We ran r2SCAN on BaRu9Ta16 [P4/nmm, no. 129] (remark: the magnetic order is undecided) and found that its maximum on-site magnetic moment is 0.23 Bohr magnetons, its saturation magnetic polarisation Js is 0.02 T, its magnitude of the spin polarization at the Fermi level is 31 % and its energy of the lowest non-ferromagnetic order relative to the ferromagnetic state is -3 meV per magnetic atom.

We ran r2SCAN on AlB4Fe3Mn2 [Pmmm, no. 47] and found that its maximum on-site magnetic moment is 2.54 Bohr magnetons, its saturation magnetic polarisation Js is 1.19 T, its magnitude of the spin polarization at the Fermi level is 20 % and its energy of the lowest non-ferromagnetic order relative to the ferromagnetic state is 28 meV per magnetic atom.

When BiCa2O7Ru2 [Cmc2_1, no. 36] is calculated with r2SCAN+rVV10 (remark: the magnetic order is undecided), the maximum on-site magnetic moment is 0.84 Bohr magnetons, the saturation magnetic polarisation Js is 0.00 T, the magnitude of the spin polarization at the Fermi level is 0.00 % and the energy of the lowest non-ferromagnetic order relative to the ferromagnetic state is -2 meV per magnetic atom.

We ran r2SCAN+rVV10 on AcO [F-43m, no. 216] and found that its maximum on-site magnetic moment is 0.06 Bohr magnetons and its saturation magnetic polarisation Js is 0.00 T.